{"compound": "Zr2Ta3C5", "space_group": "R-3m", "system": "O substituting for C (site 3 of 3), 20% O", "method": "r²SCAN", "remark": "doubtful", "lattice constant c [Å]": 39.73}
{"compound": "intermetallic TiFe2Ir", "space_group": "No. 216", "system": "Au on the Ir site (Au_Ir), 1-in-8 replacement", "method": "r²SCAN", "remark": "doubtful", "density of states within about 0.4 eV of the Fermi level [states/eV per atom]": 0.495, "spin polarisation near the Fermi level [%]": -12.40, "net spin moment of the cell [μB]": 40.07, "largest spin moment on one atom [μB]": 3.162}
{"compound": "ZnCN2", "space_group": "No. 166", "method": "GGA-PBEsol", "electron effective mass [m_e]": 0.69}
{"compound": "intermetallic LaScPd2", "space_group": "No. 123", "method": "GGA-PBEsol", "volume [Å³/atom]": 20.3}
{"compound": "Ta5Te2 (tantalum telluride)", "system": "Nb on the Ta site (Nb_Ta) (next to 13 Ta and 1 Te) in a sheet, 1-in-20 replacement", "method": "optB88-vdW", "density of states within about 0.4 eV of the Fermi level [states/eV per atom]": 0.715}
{"compound": "intermetallic TiCoNi2Al2 (010)", "space_group": "No. 65", "system": "thickness t = 6.2 Å", "method": "GGA-PBEsol", "surface energy [J/m2]": 1.66}
{"compound": "CdHg2S3 (cadmium mercury sulfide)", "space_group": "No. 119", "system": "neutral vacant S site (Va_S) (next to 4 Hg), 30-atom supercell, elemental reference states", "method": "DFT-LDA", "remark": "doubtful: it includes the strain energy of another functional's geometry", "formation energy [eV]": 2.08}
{"compound": "Pd2In3", "space_group": "P-3m1", "system": "Ca substituting for In (11-fold site), 1 in 18", "method": "r2SCAN+SOC", "density of states within about 0.4 eV of the Fermi level [states/eV per atom]": 0.290}
{"compound": "AgCuF6 (silver copper fluoride)", "space_group": "No. 148", "system": "(10-10) slab, thickness t = 6.1 Å", "method": "HISS", "largest spin moment on one atom [μB]": 1.235}
{"compound": "ZrNiGe (zirconium nickel germanide)", "space_group": "No. 62", "system": "(001) slab, thickness t = 10.9 Å", "method": "GGA-PBEsol", "calculated band gap [eV]": 0.00}
{"compound": "SnAg4SiS2Te4", "space_group": "No. 8", "method": "PET-OMAD-S (machine-learned potential)", "transverse speed of sound in a polycrystal [km/s]": 1.398, "elastic Debye temperature [K]": 155.9}
{"compound": "Y2NbVSe8 (yttrium niobium vanadium selenide)", "space_group": "No. 82", "method": "r²SCAN", "volume [Å³/atom]": 25.8}
{"compound": "intermetallic Ti3IrRh2", "space_group": "No. 123", "method": "r2SCAN+D3(BJ)", "density of states within about 0.2 eV of the Fermi level [states/eV per atom]": 1.024}
{"compound": "Y2ZrSb3 (yttrium zirconium antimonide)", "space_group": "No. 139", "system": "(001) slab, thickness t = 9.0 Å", "method": "GGA-PBEsol", "calculated band gap [eV]": 0.00}
{"compound": "In5AlAs4Sb2", "space_group": "P1", "system": "neutral Al-on-As antisite (site 2 of 4), 24-atom cell, from the pure elements", "method": "mBEEF", "remark": "doubtful: it includes the strain energy of another functional's geometry", "formation energy [eV]": 2.36}
{"compound": "intermetallic CrPt5", "space_group": "No. 38", "system": "Ni on the Cr site (Ni_Cr), 1-in-6 replacement", "method": "r²SCAN", "density of states within about 0.4 eV of the Fermi level [states/eV per atom]": 1.244, "spin polarisation near the Fermi level [%]": -11.22, "net spin moment of the cell [μB]": 0.712, "largest spin moment on one atom [μB]": 3.240}